| Compound | Space group | Functional | Superconducting temperature at other mu star (0.10) [K] | Superconducting temperature at other mu star (0.16) [K] |
|---|---|---|---|---|
| ZnY₄S₃ | I4/mmm, #139 | r²SCAN | 0.00 | 0.00 |
| Ba2IrCu | R3m | PBEsol with spin–orbit coupling | 0.00 | 0.00 |